monoclinic Nb2NiRh2 [C2/m, No. 12]
functional: r²SCAN
CIELAB lightness L*: 82
a* value: 0.00
b*: 2
C*ab: 2

LaMgAg4 [F-43m]
functional: r²SCAN
CIELAB lightness L*: 82
a* value: 1
b*: 5
C*ab: 5

La3Si4 [Cmcm]
functional: r²SCAN
CIELAB lightness L*: 78
a* value: 0.00
b*: 1
C*ab: 1

Cu5Ge2 [R-3m]
functional: r²SCAN
CIELAB lightness L*: 77
a* value: 34
b*: 20
C*ab: 39

tetragonal TaV2PtN [P4/mmm, No. 123]
functional: r²SCAN
CIELAB lightness L*: 79
a* value: -1
b*: 0.00
C*ab: 1

cubic Nb3Zn [Pm-3m, No. 221]
functional: r²SCAN
CIELAB lightness L*: 80
a* value: 1
b*: -4
C*ab: 4

Mg4Rh3Au [R-3m]
functional: r²SCAN
CIELAB lightness L*: 83
a* value: -2
b*: 7
C*ab: 8

monoclinic ordered Ba0.5Ca0.5Sb2 [Pm, No. 6]
functional: r2SCAN+rVV10
CIELAB lightness L*: 75
a* value: -3
b*: -3
C*ab: 4

tetragonal InSnSe [I4/mmm, No. 139]
functional: r2SCAN+rVV10
CIELAB lightness L*: 82
a* value: -3
b*: 7
C*ab: 8

tetragonal LaHfZrIr2 [I-4m2, No. 119]
functional: r²SCAN
CIELAB lightness L*: 76
a* value: 2
b*: 7
C*ab: 8

orthorhombic Ca2Au4Zn5 [Fmmm, No. 69]
functional: r²SCAN
CIELAB lightness L*: 82
a* value: 1
b*: 2
C*ab: 2

hexagonal HfZrGeC [P-6m2, No. 187]
functional: r²SCAN
CIELAB lightness L*: 77
a* value: 0.00
b*: 0.00
C*ab: 0.00